compound & space group & case & experimental value & method & remark & result \\
\hline
Cd5Se2Te4Zn & P3m1, trigonal & - & - & PET-OMat-S+D3(BJ) (machine-learned potential) & - & shear modulus (Hill average) 13.30 GPa; Young's modulus (Hill average) 36.21 GPa; elastic constant C11 60.90 GPa; elastic constant C12 35.86 GPa; elastic constant C13 30.81 GPa; elastic constant C33 75.64 GPa \\
2H-Ag & - & - & Ag (Fm-3m): Young's modulus = 78 GPa; Ag (fcc, Fm-3m): shear modulus = 29 GPa & PET-MAD-S 1.6 (machine-learned potential) & - & shear modulus (Hill average) 30.70 GPa; Young's modulus (Hill average) 81.90 GPa; elastic constant C11 131.8 GPa; elastic constant C12 67.29 GPa; elastic constant C13 51.50 GPa; elastic constant C33 135.0 GPa \\
MgMnMo2O8 & P-1, triclinic & (2+2) SL & - & SevenNet-0 (machine-learned potential) & not the ground state & shear modulus (Hill average) 34.77 GPa; Young's modulus (Hill average) 94.77 GPa; Poisson's ratio (Hill average) 0.363; longitudinal speed of sound in a polycrystal 5.847 km/s; transverse speed of sound in a polycrystal 2.713 km/s; elastic Debye temperature 400.8 K \\
Ge3MoSiW & Amm2, orthorhombic & (1+1) SL & - & PET-MAD-S 1.6 (machine-learned potential) & - & shear modulus (Hill average) 142.9 GPa; Young's modulus (Hill average) 336.0 GPa; highest zone-centre vibration of the computed cell 330.8 cm⁻¹; Poisson's ratio (Hill average) 0.175; longitudinal speed of sound in a polycrystal 6.029 km/s; transverse speed of sound in a polycrystal 3.784 km/s \\
Cd2S2SeTeZn2 & C2, monoclinic & (1+1) SL & - & SevenNet-0 (machine-learned potential) & - & shear modulus (Hill average) 15.06 GPa; Young's modulus (Hill average) 41.02 GPa; highest zone-centre vibration of the computed cell 243.2 cm⁻¹; Poisson's ratio (Hill average) 0.362; longitudinal speed of sound in a polycrystal 3.742 km/s; transverse speed of sound in a polycrystal 1.740 km/s \\
Bi2CuFe3Sb2Te4 & Pm, monoclinic & (1+1) SL & - & SevenNet-0 (machine-learned potential) & not the ground state; doubtful: it relaxed to a cell whose proportions differ from the given one's by over 8% & shear modulus (Hill average) 6.55 GPa; Young's modulus (Hill average) 18.26 GPa; highest zone-centre vibration of the computed cell 236.7 cm⁻¹; Poisson's ratio (Hill average) 0.395; longitudinal speed of sound in a polycrystal 2.458 km/s; transverse speed of sound in a polycrystal 1.024 km/s \\
Ba2BrClH2O2 & P3m1, trigonal & (1+1) SL & - & MACE-MPA-0 (machine-learned potential) & - & shear modulus (Hill average) 9.44 GPa; Young's modulus (Hill average) 25.57 GPa; highest zone-centre vibration of the computed cell 3631 cm⁻¹; Poisson's ratio (Hill average) 0.355; longitudinal speed of sound in a polycrystal 3.373 km/s; transverse speed of sound in a polycrystal 1.600 km/s \\
BiIn2O6Y & P-6m2, hexagonal & (2+2) SL & - & MACE-MPA-0 (machine-learned potential) & - & shear modulus (Hill average) 51.43 GPa; Young's modulus (Hill average) 137.2 GPa; Poisson's ratio (Hill average) 0.334; longitudinal speed of sound in a polycrystal 5.491 km/s; transverse speed of sound in a polycrystal 2.742 km/s; elastic Debye temperature 370.2 K \\
LiSeSmTe & R-3m, rhombohedral & (2+2) SL & - & PET-OMat-S (machine-learned potential) & - & shear modulus (Hill average) 19.02 GPa; Young's modulus (Hill average) 48.41 GPa; elastic constant C11 72.37 GPa; elastic constant C12 23.64 GPa; elastic constant C13 19.96 GPa; elastic constant C33 51.86 GPa \\
BaGaNiPd & P21/m, monoclinic & (2+2) SL & - & SevenNet-0 (machine-learned potential) & - & shear modulus (Hill average) 20.16 GPa; Young's modulus (Hill average) 53.63 GPa; Poisson's ratio (Hill average) 0.330; longitudinal speed of sound in a polycrystal 3.445 km/s; transverse speed of sound in a polycrystal 1.735 km/s; elastic Debye temperature 203.5 K \\
Ta2Nb2C3 & R-3m & 2 + 2 superlattice & - & PET-OMat-S (machine-learned potential) & - & shear modulus (Hill average) 134.8 GPa; Young's modulus (Hill average) 344.3 GPa; elastic constant C11 485.7 GPa; elastic constant C12 138.7 GPa; elastic constant C13 152.6 GPa; elastic constant C33 455.5 GPa \\
Hg2SSe & P-4m2, tetragonal & (3+3) SL & - & Stillinger-Weber (force field) & - & shear modulus (Hill average) 21.21 GPa; Young's modulus (Hill average) 56.84 GPa; Poisson's ratio (Hill average) 0.340; longitudinal speed of sound in a polycrystal 3.309 km/s; transverse speed of sound in a polycrystal 1.628 km/s; elastic Debye temperature 182.4 K \\
Sr3Ca3Zn2 & Pmma & 2 + 2 superlattice & - & SevenNet-l3i5 (machine-learned potential) & - & shear modulus (Hill average) 10.93 GPa; Young's modulus (Hill average) 26.10 GPa; Poisson's ratio (Hill average) 0.194; longitudinal speed of sound in a polycrystal 3.238 km/s; transverse speed of sound in a polycrystal 1.995 km/s; elastic Debye temperature 193.5 K \\
Nb2Ta2AlGa & P-6m2 & 1 + 1 superlattice & - & SevenNet-0 (machine-learned potential) & - & shear modulus (Hill average) 24.46 GPa; Young's modulus (Hill average) 69.95 GPa; highest zone-centre vibration of the computed cell 306.9 cm⁻¹; Poisson's ratio (Hill average) 0.430; longitudinal speed of sound in a polycrystal 4.395 km/s; transverse speed of sound in a polycrystal 1.539 km/s \\
B3CrNb & C2/m, monoclinic & (2+2) SL & - & SevenNet-l3i5 (machine-learned potential) & - & shear modulus (Hill average) 126.4 GPa; Young's modulus (Hill average) 330.3 GPa; Poisson's ratio (Hill average) 0.307; longitudinal speed of sound in a polycrystal 8.391 km/s; transverse speed of sound in a polycrystal 4.431 km/s; elastic Debye temperature 705.1 K \\
Mg2S2SeTeZn2 & Pmm2, orthorhombic & (1+1) SL & - & PET-OMat-S (machine-learned potential) & - & shear modulus (Hill average) 20.64 GPa; Young's modulus (Hill average) 54.53 GPa; highest zone-centre vibration of the computed cell 353.2 cm⁻¹; Poisson's ratio (Hill average) 0.321; longitudinal speed of sound in a polycrystal 4.566 km/s; transverse speed of sound in a polycrystal 2.345 km/s \\
CoZnGe & Amm2 & - & - & MACE-MPA-0 (machine-learned potential) & - & shear modulus (Hill average) 59.26 GPa; Young's modulus (Hill average) 154.6 GPa; highest zone-centre vibration of the computed cell 296.4 cm⁻¹; Poisson's ratio (Hill average) 0.305; longitudinal speed of sound in a polycrystal 5.362 km/s; transverse speed of sound in a polycrystal 2.842 km/s \\
Cl5KRbTi & Pmm2, orthorhombic & (2+2) SL & - & MACE-MPA-0 (machine-learned potential) & - & shear modulus (Hill average) 5.46 GPa; Young's modulus (Hill average) 14.65 GPa; Poisson's ratio (Hill average) 0.342; longitudinal speed of sound in a polycrystal 3.123 km/s; transverse speed of sound in a polycrystal 1.529 km/s; elastic Debye temperature 162.6 K \\
CdPbZr6 & P4/nmm & 2 + 2 superlattice & - & PET-MAD-S 1.6 (machine-learned potential) & - & shear modulus (Hill average) 37.83 GPa; Young's modulus (Hill average) 99.02 GPa; Poisson's ratio (Hill average) 0.309; longitudinal speed of sound in a polycrystal 4.143 km/s; transverse speed of sound in a polycrystal 2.180 km/s; elastic Debye temperature 256.7 K \\
C2CrHfN2Ti2 & Cm, monoclinic & (2+2) SL & - & MACE-MPA-0 (machine-learned potential) & - & shear modulus (Hill average) 146.4 GPa; Young's modulus (Hill average) 363.7 GPa; highest zone-centre vibration of the computed cell 637.5 cm⁻¹; Poisson's ratio (Hill average) 0.242; longitudinal speed of sound in a polycrystal 7.411 km/s; transverse speed of sound in a polycrystal 4.325 km/s \\
AsBaCaCu2Sb & Pmm2, orthorhombic & (2+2) SL & - & PET-OMat-S (machine-learned potential) & - & shear modulus (Hill average) 30.27 GPa; Young's modulus (Hill average) 75.77 GPa; Poisson's ratio (Hill average) 0.252; longitudinal speed of sound in a polycrystal 4.061 km/s; transverse speed of sound in a polycrystal 2.339 km/s; elastic Debye temperature 264.2 K \\
Hf2Ti2Te3Se3 & Pm & 1 + 1 superlattice & - & SevenNet-l3i5 (machine-learned potential) & - & shear modulus (Hill average) 20.30 GPa; Young's modulus (Hill average) 52.00 GPa; highest zone-centre vibration of the computed cell 271.5 cm⁻¹; Poisson's ratio (Hill average) 0.281; longitudinal speed of sound in a polycrystal 3.019 km/s; transverse speed of sound in a polycrystal 1.667 km/s \\
Ba2CaMgPb2 & P21/c & 2 + 2 superlattice & - & PET-OMAD-S (machine-learned potential) & - & shear modulus (Hill average) 16.67 GPa; Young's modulus (Hill average) 40.82 GPa; Poisson's ratio (Hill average) 0.224; longitudinal speed of sound in a polycrystal 2.808 km/s; transverse speed of sound in a polycrystal 1.674 km/s; elastic Debye temperature 168.6 K \\
HfZrFe7 & Cm & 1 + 1 superlattice & - & PET-OMat-S (machine-learned potential) & - & shear modulus (Hill average) 49.29 GPa; Young's modulus (Hill average) 133.3 GPa; highest zone-centre vibration of the computed cell 356.4 cm⁻¹; Poisson's ratio (Hill average) 0.352; longitudinal speed of sound in a polycrystal 4.883 km/s; transverse speed of sound in a polycrystal 2.332 km/s \\